* Si vacancy with added 3 H near the interface of Si4O5N2 on Si(001), 1.0 Å into the Si from interface 1: r²SCAN (remark: one site in one model; not checked against measurements) binding energy (positive if bound) relative to 3 separate atoms of interstitial H 5.5 Å into the Si (Fermi level at the VBM of Si) 4.50 eV, binding energy (positive if bound) relative to 3 separate atoms of interstitial H 5.5 Å into the Si (Fermi level at mid-gap of Si) 5.53 eV, binding energy (positive if bound) relative to 3 separate atoms of interstitial H 5.5 Å into the Si (Fermi level at the CBM of Si) 5.73 eV